First-principles data

formula & symmetry & system & method & remark & result \\
\hline
Ge2Si & I-4m2 & +1% biaxial strain in the (001) plane & DFT (LDA) & - & E_strain 1.881 meV atom⁻¹; average in-plane stress (tensile positive) 1.411 GPa \\
orthorhombic zinc germanium nitride & #33 & (100) biaxial strain, ε∥ = -1.5%, ε⊥ = 0 & PET-OMat-S (machine-learned potential) & - & E_strain 6.691 meV atom⁻¹; average in-plane stress (tensile positive) -6.278 GPa \\
Mo4SSe7 & #156 & -3.6% biaxial strain parallel to (0001) & MACE-MPA-0+D3(BJ) (machine-learned potential) & - & E_strain 40.82 meV atom⁻¹; average in-plane stress (tensile positive) -9.639 GPa \\
rock-salt LaP & Fm-3m & +2.4% biaxial strain in the (001) plane & DFT-PBE & - & E_strain 16.48 meV atom⁻¹; average in-plane stress (tensile positive) 3.736 GPa \\
MgZn3O4 & #115 & +4.5% [110] uniaxial strain, lateral dimensions fixed & DFT-PBEsol & doubtful & E_strain 12.14 meV atom⁻¹ \\
In2GaPAs2 & #156 & uniaxially strained by +1% along [0001] & SevenNet-l3i5 (machine-learned potential) & - & E_strain 0.705 meV atom⁻¹; axial stress under uniaxial loading (tensile positive) 0.855 GPa \\
Ge2SbGaTe5 & P3m1 & -4.5% biaxial strain in the (0001) plane & rev-vdW-DF2 & - & E_strain 28.57 meV atom⁻¹; average in-plane stress (tensile positive) -3.762 GPa \\
Sc2GaAlO6 & #187 & uniaxially strained by +1.2% along [11-20] & MACE-MPA-0 (machine-learned potential) & - & E_strain 0.967 meV atom⁻¹; axial stress under uniaxial loading (tensile positive) 2.322 GPa \\
CsI & Fm-3m & +3% biaxial strain in the (001) plane, other dimensions held & PBE+D3(BJ) & - & E_strain 8.028 meV atom⁻¹; average in-plane stress (tensile positive) 0.674 GPa \\
SnGe2N4 & #160 & [1-100], [11-20] shear strain component = +3.6% & PET-OMAD-S (machine-learned potential) & - & E_strain 6.148 meV atom⁻¹; shear component of the stress tensor 4.968 GPa \\
zinc blende germanium carbide & #216 & -1% biaxial strain parallel to (001) & DFT-r2SCAN & - & E_strain 3.155 meV atom⁻¹; average in-plane stress (tensile positive) -3.992 GPa \\
rock salt cadmium(II) sulfide & - & +4.5% biaxial strain parallel to (001) & DFT-PBEsol & - & E_strain 30.88 meV atom⁻¹; average in-plane stress (tensile positive) 5.155 GPa \\
hcp Ag & P63/mmc & +1.5% biaxial strain in the (0001) plane & GFN1-xTB (tight binding) & - & E_strain 3.148 meV atom⁻¹; average in-plane stress (tensile positive) 1.853 GPa \\
SnGe2SiO8 & #12 & +0.5% biaxial strain parallel to (001) & rigid-ion Morse (force field) & - & E_strain 0.735 meV atom⁻¹; average in-plane stress (tensile positive) 2.402 GPa \\
Na2HCl & #166 & +1% biaxial strain parallel to (10-10) & PET-OMat-S+D3(BJ) (machine-learned potential) & - & E_strain 0.558 meV atom⁻¹; average in-plane stress (tensile positive) 0.479 GPa \\
WMoO6 & #225 & +1% [111] uniaxial strain, lateral dimensions fixed & PET-OMat-S (machine-learned potential) & - & E_strain 1.329 meV atom⁻¹; axial stress under uniaxial loading (tensile positive) 2.961 GPa \\
CdGeP2 & R3m & -3% biaxial strain in the (0001) plane & PET-OMat-S (machine-learned potential) & - & E_strain 15.68 meV atom⁻¹; average in-plane stress (tensile positive) -3.522 GPa \\
LiAg3O2 & #72 & +0.75% biaxial strain parallel to (001) & DFT-PBEsol & - & E_strain 0.490 meV atom⁻¹; average in-plane stress (tensile positive) 0.993 GPa \\
Mg3Ag13 & #99 & -2% biaxial strain parallel to (001) & EAM (force field) & - & E_strain 2.971 meV atom⁻¹; average in-plane stress (tensile positive) -1.484 GPa \\
Hg3AsSe4I & - & ultrathin sheet, +1% equibiaxial in-plane strain & DFT (LDA) & - & E_strain 1.096 meV atom⁻¹; avg. in-plane σ2D (tension > 0) 0.295 N/m \\
HgZnS2 & #156 & [1-100], [11-20] shear strain component = +4.5% & SevenNet-0 (machine-learned potential) & - & E_strain 2.501 meV atom⁻¹; shear component of the stress tensor 0.755 GPa \\
FeRuCo3Ni3 & P-4m2 & -2% uniaxial strain along [100] & MACE-MPA-0 (machine-learned potential) & - & E_strain 2.308 meV atom⁻¹; axial stress under uniaxial loading (tensile positive) -3.132 GPa \\
W2MoSi6 & #21 & +2% biaxial strain parallel to (001) & PET-OMat-S (machine-learned potential) & - & E_strain 10.55 meV atom⁻¹; average in-plane stress (tensile positive) 5.928 GPa \\
GdAgS2 & #160 & -1.2% biaxial strain parallel to (0001) & MACE-MPA-0 (machine-learned potential) & - & E_strain 2.054 meV atom⁻¹; average in-plane stress (tensile positive) -1.047 GPa \\